DFT results

With HSE, we obtain for Bi₆PoO₁₂ (R3̄) a calculated minimum direct energy gap of 2.29 eV. Calculations on K5SnP3 (P21/c) with HSE yield a calculated minimum direct energy gap of 1.77 eV and a calculated band gap with SOC of 1.77 eV. With HSE, we obtain for ordered Mg₀.₂₅Hg₀.₂₅Cd₀.₅S (I4̄2m) a calculated minimum direct energy gap of 2.21 eV. Calculations on SnPb₂O₆ (C2/m) with HSE yield a calculated minimum direct energy gap of 1.58 eV. Calculations on VHfO₄ (Pca2₁) with r2SCAN+U yield a calculated minimum direct energy gap of 0.82 eV. With HSE, we obtain for AgMg2ScSe4 (Cmmm) a calculated minimum direct energy gap of 2.43 eV. With HSE, we obtain for Ca₆C₃N₂ (Ibca) a calculated minimum direct energy gap of 1.19 eV, a mass density of 2.39 g cm⁻³ and an energy relative to the most stable decomposition products of 272 meV per atom. With r²SCAN, we obtain for GaBiO₃ (Pc) a calculated minimum direct energy gap of 3.48 eV. Calculations on LuLi₃At₆ (C2/m) with HSE yield a calculated minimum direct energy gap of 3.59 eV. With HSE, we obtain for InBi₂K₃S₆ (P3̄m1) a calculated minimum direct energy gap of 2.61 eV. With HSE, we obtain for ordered PbSe₀.₂S₀.₈ (I4/m) a calculated minimum direct energy gap of 0.85 eV. With r2SCANh, we obtain for MgGa(CN2)2(OH) (Cc) a calculated minimum direct energy gap of 3.73 eV, a calculated band gap with SOC of 3.67 eV and an energy relative to the most stable decomposition products of 147 meV per atom.